When a pair made of a substitutional N impurity at the O site and a substitutional N impurity at the O site (N_{O}–N_{O}) in β-Ga2O3 (in its lowest form at each charge) is calculated with DFT-HSE06 (remark: the pair may not be bound; not checked against measurements), the lowest principal value of the elastic dipole tensor for q = -2, E_F = E_VBM (positive = expansive) is 7.9 eV, the elastic dipole tensor, middle principal component, q = -2, E_F at VBM, positive if the defect expands the lattice is 8.1 eV and the maximum principal elastic dipole, charge -2, E_F − E_VBM = 0 (positive for expansion) is 10.3 eV.

When a surface Si atom (bonded to 4 Ni, and to N of the adsorbate; 0.2 Å above the adsorbate-free surface's top heavy atom) beside intact adsorbed N2O on clean NiSi(010) surface (indexed in Pnma with b as the shortest axis) (coverage 0.89 per nm²) is calculated with PBEsol ΔSCF on r2SCAN+rVV10 geometries (remark: its lab check passed, but had no case like this; the thin slab distorts; the surface is metastable, as it has a lower form; at best metastable, as a reacted form is lower; a bond of the surface opens), the Si 2p3/2 XPS peak position on a Fermi-referenced binding-energy scale calibrated with one measured line is 99.80 eV and the Si 2p3/2 CLS relative to the substrate component is 0.03 eV.